Task: estimate the optB88-vdW//rev-vdW-DF2 result for the reaction SiH2SiH2* → 2 SiH2* on Si-terminated CoSi2(111) (remark: the same calculation in rev-vdW-DF2 missed its lab check; a bond is so stretched that an adsorbate may be little more than its pieces; no saddle was found on the path).
Answer: energy of the proposed path's top above the adsorbed reactant 0.01 eV

Q: What does RPBE//rev-vdW-DF2 give for the reaction Ti(N(CH3)2)3(Cp)* → Ti(cyclo[CCHCHCHCH])(N(CH3)2)3* + H* on Si-terminated C54-TiSi2(111) (remark: the surface itself rearranges; no saddle, as the path falls straight to the products; the reactant is unbound in this method, so this means little)?
A: The energy of the proposed path's top above the adsorbed reactant is 1.36 eV.

Task: estimate the r2SCAN+rVV10//rev-vdW-DF2 result for the surface reaction AlH2* → AlH* + H* on the Al-terminated γ-TiAl(110) surface (remark: the same calculation in rev-vdW-DF2 missed its lab check; no saddle was found on the path; the slab's lower magnetic state isn't used).
Answer: energy of the proposed path's top above the adsorbed reactant 0.05 eV

Task: estimate the optB88-vdW//rev-vdW-DF2 result for the reaction Ru(CH3C(O)CHC(CH2)O)(acac)(CO)2* → Ru(acac)(CO)2* + CH3C(O)CHC(CH2)O* on Ru(0001) (acac: acetylacetonate) (remark: the same calculation in rev-vdW-DF2 missed its lab check; no saddle, as the path falls straight to the products).
Answer: energy of the proposed path's top above the adsorbed reactant 0.47 eV

Q: What does rev-vdW-DF2 give for C2H2_ad → 2 CH_ad on Pt(111) (remark: this method missed its lab check; no saddle, as the path falls straight to the products)?
A: The energy of the proposed path's top above the adsorbed reactant is 0.93 eV and the energy of the proposed path's top relative to the gas-phase reactant is -1.77 eV.

Task: estimate the RPBE//rev-vdW-DF2 result for the reaction TaCp(CO)4* → TaCp(CO)3* + CO* on Si-terminated TaSi2(10-12) (remark: the surface itself rearranges; no saddle, and the path may rise further; the reactant is unbound in this method, so this means little).
Answer: energy of the proposed path's top above the adsorbed reactant 0.32 eV

Task: estimate the optB88-vdW//rev-vdW-DF2 result for the Ta(NH)Cl3*-to-Ta(HCl)NCl2* step on an ε-TaN(10-11) slab terminated by N atoms (remark: the same calculation in rev-vdW-DF2 missed its lab check; no saddle, and the path may rise further).
Answer: energy of the proposed path's top above the adsorbed reactant 1.87 eV

Task: estimate the rev-vdW-DF2 result for the dissociation of adsorbed MoF5 into adsorbed MoF4 and F on Mo(111) (remark: this method missed its lab check; it probably has a faster way to split; no saddle, as the path falls straight to the products; a reactant or product has no intact minimum; further bonds break past the saddle).
Answer: energy of the proposed path's top above the adsorbed reactant 0.10 eV and energy of the proposed path's top relative to the gas-phase reactant -4.85 eV

Task: estimate the optB88-vdW//rev-vdW-DF2 result for the decomposition SiFI2* → SiFI* + I* over Ni-terminated δ-Ni2Si(100), indexed with b < a < c (remark: the same calculation in rev-vdW-DF2 missed its lab check; no saddle, as the path falls straight to the products).
Answer: energy of the proposed path's top above the adsorbed reactant 0.06 eV

Q: What does rev-vdW-DF2 give for the reaction Mo(Cp)* → Mo* + (Cp)* on Mo/N-terminated β-Mo2N(001) (remark: this method missed its lab check; no saddle, and the path may rise further)?
A: The energy of the proposed path's top above the adsorbed reactant is 1.07 eV.

Q: What does r2SCAN+rVV10//rev-vdW-DF2 give for the splitting of SiH3SiH2* into SiH3* and SiH2* on the tetragonal WSi2(112) surface with silicon as the outermost layer (remark: the same calculation in rev-vdW-DF2 missed its lab check; no saddle, as the path falls straight to the products)?
A: The energy of the proposed path's top above the adsorbed reactant is 0.45 eV.

Q: What does optB88-vdW//rev-vdW-DF2 give for the reaction SiCl2CH3* → SiClCH3* + Cl* on Si-terminated tetragonal MoSi2(112) (remark: the same calculation in rev-vdW-DF2 missed its lab check; no saddle, as the path falls straight to the products)?
A: The energy of the proposed path's top above the adsorbed reactant is 0.48 eV.

Q: What does r2SCAN+rVV10//rev-vdW-DF2 give for the reaction Al(C2H5)(hfac)* → Al(C2H5)* + hfac* on Al-terminated θ-CuAl2(001) (hfac: hexafluoroacetylacetonate) (remark: the same calculation in rev-vdW-DF2 missed its lab check; no saddle was found on the path)?
A: The energy of the proposed path's top above the adsorbed reactant is 1.21 eV.

Task: estimate the RPBE//rev-vdW-DF2 result for the reaction AlH(CH3)Cl* → AlHCl* + CH3* on Al/Co-terminated CoAl(110) (remark: no saddle, as the path falls straight to the products).
Answer: energy of the proposed path's top above the adsorbed reactant 0.36 eV and energy of the proposed path's top relative to the gas-phase reactant -1.60 eV

Q: What does RPBE//rev-vdW-DF2 give for the dissociation of adsorbed SiH3F into adsorbed SiH2F and H on Ir(211) (remark: it probably has a faster way to split; no saddle was found on the path; the reactant is unbound in this method, so this means little)?
A: The energy of the proposed path's top above the adsorbed reactant is 0.02 eV.

Q: What does r2SCAN+rVV10//rev-vdW-DF2 give for the reaction Al(CH3CH(CH2)CH3)2(EtCp)* → Al(CH3CH(CH2)CH3)2* + (EtCp)* on Al-terminated RuAl(100) (remark: the same calculation in rev-vdW-DF2 missed its lab check; no saddle, and the path may rise further)?
A: The energy of the proposed path's top above the adsorbed reactant is 0.09 eV and the energy of the proposed path's top relative to the gas-phase reactant is -1.78 eV.

Q: What does RPBE//rev-vdW-DF2 give for the reaction P2* → 2 P* on Al/Ir-terminated IrAl(110) (remark: an adsorbate's atoms are at most weakly bonded to each other; no saddle, and the path may rise further)?
A: The energy of the proposed path's top above the adsorbed reactant is 0.05 eV.

Q: What does rev-vdW-DF2 give for the reaction AlHCl2* → AlHCl* + Cl* on Al/Ni-terminated NiAl(110) (remark: this method missed its lab check; no saddle was found on the path)?
A: The energy of the proposed path's top above the adsorbed reactant is 0.47 eV and the energy of the proposed path's top relative to the gas-phase reactant is -1.45 eV.

Q: What does rev-vdW-DF2 give for the reaction HI* → H* + I* on Ni/Si-terminated NiSi(010) (axes b < a < c) (remark: this method missed its lab check; no saddle was found on the path)?
A: The energy of the proposed path's top above the adsorbed reactant is 0.05 eV and the energy of the proposed path's top relative to the gas-phase reactant is -0.38 eV.

Task: estimate the optB88-vdW//rev-vdW-DF2 result for the reaction Al(CH3O)* → Al* + CH3O* on Al-terminated Al3Ta(110) (remark: the same calculation in rev-vdW-DF2 missed its lab check; no saddle, as the path falls straight to the products).
Answer: energy of the proposed path's top above the adsorbed reactant 0.29 eV

Q: What does optB88-vdW//rev-vdW-DF2 give for the dissociation of adsorbed WOBr3 into adsorbed WBr3 and O on W(110) (remark: the same calculation in rev-vdW-DF2 missed its lab check; a bond is so stretched that an adsorbate may be little more than its pieces; the barrier may be far too high, as the path may not begin at the reactant's lowest pose; no saddle, as the path falls straight to the products; a reactant or product has no intact minimum; further bonds break past the saddle)?
A: The energy of the proposed path's top above the adsorbed reactant is 0.44 eV.

Task: estimate the r2SCAN+rVV10//rev-vdW-DF2 result for the elementary step MoOBr3* + * → MoOBr2* + Br* on Mo3Si(110) with Si termination (remark: the same calculation in rev-vdW-DF2 missed its lab check; no saddle, as the path falls straight to the products).
Answer: energy of the proposed path's top above the adsorbed reactant 0.05 eV

Task: estimate the rev-vdW-DF2 result for the reaction Al(CH3)Cl2* → AlCl2* + CH3* on Ni(111) (remark: this method missed its lab check; a bond is so stretched that an adsorbate may be little more than its pieces; no saddle, as the path falls straight to the products).
Answer: energy of the proposed path's top above the adsorbed reactant 0.23 eV

Q: What does RPBE//rev-vdW-DF2 give for the reaction NbCp(CO)* → Nb(Cp)* + CO* on Si-terminated NbSi2(10-12) (remark: the surface itself rearranges; no saddle, as the path falls straight to the products; the top lies below the separated reactants or products)?
A: The energy of the proposed path's top above the adsorbed reactant is -0.20 eV.